Simulation summary

r2SCAN meta-GGA predicts that SrMgPd in No. 62 has a resistivity temperature coefficient α at 300 K of 0.35 % per K, a specific electrical resistance at 77 K of 2.5 μΩ-cm, a 8 nm wire resistivity at 300 K along the best of three axes of 23 μΩ-cm, an electronic mean free path λ at T = 300 K weighted by contribution to the current of 15 nm, a Drude relaxation time at 300 K of 23 fs and a κ$_{el}$ at 300 K from the Wiedemann–Franz relation of 53 W/m-K. r2SCAN meta-GGA gives YPt$_2$In in No. 194 a resistivity temperature coefficient α at 300 K of 0.35 % per K, a specific electrical resistance at 77 K of 4.5 μΩ-cm, a 8 nm wire resistivity at 300 K along the best of three axes of 34 μΩ-cm, an electronic mean free path λ at T = 300 K weighted by contribution to the current of 6.9 nm, a Drude relaxation time at 300 K of 9.4 fs and a κ$_{el}$ at 300 K from the Wiedemann–Franz relation of 32 W/m-K. r2SCAN meta-GGA predicts that Y2Ru in I4/mcm has a resistivity temperature coefficient α at 300 K of 0.35 % per K, a specific electrical resistance at 77 K of 8.3 μΩ-cm, a 8 nm wire resistivity at 300 K along the best of three axes of 54 μΩ-cm, an electronic mean free path λ at T = 300 K weighted by contribution to the current of 6.1 nm, a Drude relaxation time at 300 K of 11 fs and a κ$_{el}$ at 300 K from the Wiedemann–Franz relation of 18 W/m-K. r2SCAN meta-GGA gives ε-titanium(II) oxide a resistivity temperature coefficient α at 300 K of 0.45 % per K, a specific electrical resistance at 77 K of 1.7 μΩ-cm, a 8 nm wire resistivity at 300 K along the best of three axes of 68 μΩ-cm, an electronic mean free path λ at T = 300 K weighted by contribution to the current of 24 nm, a Drude relaxation time at 300 K of 53 fs and a κ$_{el}$ at 300 K from the Wiedemann–Franz relation of 29 W/m-K. r2SCAN meta-GGA gives ScMg$_2$Rh$_3$ in No. 164 a resistivity temperature coefficient α at 300 K of 0.36 % per K, a specific electrical resistance at 77 K of 0.67 μΩ-cm, a 8 nm wire resistivity at 300 K along the best of three axes of 18 μΩ-cm, an electronic mean free path λ at T = 300 K weighted by contribution to the current of 24 nm, a Drude relaxation time at 300 K of 31 fs and a κ$_{el}$ at 300 K from the Wiedemann–Franz relation of 170 W/m-K. r2SCAN meta-GGA predicts that ordered W$_{0.75}$Mo$_{0.25}$ in No. 10 has a resistivity temperature coefficient α at 300 K of 0.37 % per K, a specific electrical resistance at 77 K of 0.66 μΩ-cm, a 8 nm wire resistivity at 300 K along the best of three axes of 11 μΩ-cm, an electronic mean free path λ at T = 300 K weighted by contribution to the current of 17 nm, a Drude relaxation time at 300 K of 16 fs and a κ$_{el}$ at 300 K from the Wiedemann–Franz relation of 140 W/m-K. r2SCAN meta-GGA gives Y3Pd4 in R-3 a resistivity temperature coefficient α at 300 K of 0.34 % per K, a specific electrical resistance at 77 K of 7.1 μΩ-cm, a 8 nm wire resistivity at 300 K along the best of three axes of 61 μΩ-cm, an electronic mean free path λ at T = 300 K weighted by contribution to the current of 8.1 nm, a Drude relaxation time at 300 K of 17 fs and a κ$_{el}$ at 300 K from the Wiedemann–Franz relation of 22 W/m-K. PBEsol with spin–orbit coupling gives La$_2$NiPt$_3$Si$_4$ in No. 115 a resistivity temperature coefficient α at 300 K of 0.36 % per K, a specific electrical resistance at 77 K of 9.8 μΩ-cm, a 8 nm wire resistivity at 300 K along the best of three axes of 49 μΩ-cm, an electronic mean free path λ at T = 300 K weighted by contribution to the current of 2.8 nm, a Drude relaxation time at 300 K of 6.0 fs and a κ$_{el}$ at 300 K from the Wiedemann–Franz relation of 14 W/m-K.